r2SCAN run on Zr3HfMg3 in P63/m finished: E_form = 0.03 eV atom⁻¹
r²SCAN+rVV10 run on CaHg2Br6 in C2/c finished: E_form = -1.08 eV atom⁻¹
r2SCAN run on Ca2Co2SiC in Immm finished: E_form = -0.32 eV atom⁻¹
r²SCAN+rVV10 run on AgCe2Cs3S6 in C2/m finished: E_form = -1.62 eV atom⁻¹
r2SCAN run on Hf2NiAs in P21/m finished: E_form = -0.86 eV atom⁻¹
r2SCAN run on Al4ScSr in F-43m finished: E_form = -0.31 eV atom⁻¹
r2SCAN run on Zn3MgCa2Ge4 in P-4m2 finished: E_form = -0.41 eV atom⁻¹
r²SCAN+rVV10 run on C9H6CoN8O2 in C2 finished: E_form = 0.08 eV atom⁻¹
r2SCAN run on Ir4Y5Si14 in P21/c finished: E_form = -0.81 eV atom⁻¹
r2SCAN run on Ga6Cr2Ti3 in Pmmn finished: E_form = -0.36 eV atom⁻¹
r2SCAN run on LiBH3 in C2/m finished: E_form = -0.37 eV atom⁻¹
r²SCAN+rVV10 run on ThLi2Cs2Te4 in C2/m finished: E_form = -1.42 eV atom⁻¹